DFT results

formula  system  method  remark  result
molecular O2 interstitial defect in amorphous InZnO (In/Zn = 1/2)  at a site beside a void where it rests at charge 0 as a triplet O2 molecule, with O bonded to In at 2.38 Å, and O bonded to In at 2.57 Å  HSE06 (relaxed in HSE06)  a learned potential made the glass; not checked against measurements, and a related check on crystals missed; one site in one model  (0/-2) CTL below the CBM 0.48 eV; (0/-1) CTL below the CBM 0.96 eV; (-1/-2) CTL below the CBM 0.00 eV
H_i defect in amorphous In-Ga oxide, cation ratio In:Ga = 3:1  mean over samples  HSE06  a learned potential made the glass; not checked against measurements; the RPA puts such levels lower in energy  conduction band minimum minus the (+1/-1) transition level from the lowest formation energy over sites in each charge state (only the hydride included for -1) -1.19 eV
N_O in amorphous In-Ga-Zn-O (In:Ga:Zn = 4:2:3)  O site, defect-free cell: d(O–Ga) = 1.82 Å, d(O–Zn) = 1.97, 2.02 Å, d(O–In) = 2.26 Å  HSE06  a learned potential made the glass; not checked against measurements, and a related check on crystals missed; a single hole may be bound too weakly; one site in one model  (+1/0) CTL below the CBM 0.81 eV; (0/-1) CTL below the CBM 0.99 eV; (+1/0) CTL above the VBM 1.33 eV; (0/-1) CTL above the VBM 1.14 eV
oxygen vacancy in amorphous indium–gallium–zinc oxide (In:Ga:Zn atomic ratio 1:2:1)  structure 8, 171 atoms per cell  HISS  a learned potential made the glass; not checked against measurements; corrected for the glass's own relaxation  EC − ε(+2/0) with each charge state at its lowest-energy site 0.47 eV
N_O in amorphous In-Ga-Zn-O (In:Ga:Zn = 1:1:4)  on a fourfold-coordinated O site with Zn (1.91, 1.95, 1.96 Å) and In (2.18 Å) neighbors in the pristine host  r2SCAN  a learned potential made the glass; not checked against measurements, and a related check on crystals missed; the RPA puts such levels lower in energy; one site in one model; in a larger cell the conduction band may take its electrons  (+1/-1) CTL below the CBM 0.58 eV
substitutional fluorine impurity (F_O) in an amorphous oxide of In and Ga in the atomic ratio 1:5  at an O site with original Ga–O bond lengths of 1.89, 1.93, 2.06 and 2.28 Å  HISS  a learned potential made the glass; not checked against measurements; one site in one model; includes a lasting rearrangement of the glass  (+1/-1) CTL below the CBM -0.66 eV
one Cl atom replacing one O atom in a-InGaZnO4 cooled at a rate of 270 K ps⁻¹  O site, defect-free cell: d(O–Ga) = 1.87 Å, d(O–Zn) = 2.03, 2.05 Å, d(O–In) = 2.26 Å  HSE06  a learned potential made the glass; not checked against measurements; one site in one model; includes a lasting rearrangement of the glass; in a larger cell the conduction band may take its electrons  (+1/-1) CTL below the CBM -0.28 eV
interstitial O in a non-crystalline In-Ga-Zn mixed oxide (In:Ga:Zn = 5:1:6 by moles of metal)  at a site where it rests at charge 0 as a peroxide ion, with O bonded to Ga at 1.88 Å, In at 2.37 Å, and O bonded to Zn at 2.01 Å, Zn at 2.12 Å, In at 2.36 Å  HISS  a learned potential made the glass; not checked against measurements, and a related check on crystals missed; one site in one model; includes a lasting rearrangement of the glass  (0/-2) CTL below the CBM 1.36 eV; (0/-2) CTL above the VBM 1.67 eV